{"compound": "ordered Ge0.8Sn0.2", "space_group": "I-4m2", "method": "PBEsol", "lowest q = 0 optical phonon frequency ν_opt (minus sign if imaginary) [cm⁻¹]": 45.32}
{"compound": "MgLu2O4", "space_group": "I4/mmm", "system": "at 1.5 GPa", "method": "MACE-MPA-0+D3(BJ) (machine-learned potential)", "lowest q = 0 optical phonon frequency ν_opt (minus sign if imaginary) [cm⁻¹]": -118.3}
{"compound": "Al3Ga3WO12", "space_group": "R3", "method": "PET-OMAD-S (machine-learned potential)", "lowest q = 0 optical phonon frequency ν_opt (minus sign if imaginary) [cm⁻¹]": 150.1}
{"compound": "IrCu5", "space_group": "R-3m", "method": "PBE", "lowest q = 0 optical phonon frequency ν_opt (minus sign if imaginary) [cm⁻¹]": -106.3}
{"compound": "HfZrGeO6", "space_group": "P3m1", "method": "CHGNet 0.3.0 (machine-learned potential)", "lowest q = 0 optical phonon frequency ν_opt (minus sign if imaginary) [cm⁻¹]": 33.69}
{"compound": "HfAsI", "space_group": "P3m1", "system": "under biaxial strain of +2% in the (0001) plane", "method": "PBE+D3(BJ)", "lowest q = 0 optical phonon frequency ν_opt (minus sign if imaginary) [cm⁻¹]": 75.84, "mean high-frequency relative permittivity": 11.63}
{"compound": "Ta2NbC3", "space_group": "I4/mmm", "method": "PBE", "lowest q = 0 optical phonon frequency ν_opt (minus sign if imaginary) [cm⁻¹]": 132.4}
{"compound": "D022 TiAl3", "method": "PBEsol", "lowest q = 0 optical phonon frequency ν_opt (minus sign if imaginary) [cm⁻¹]": 202.6}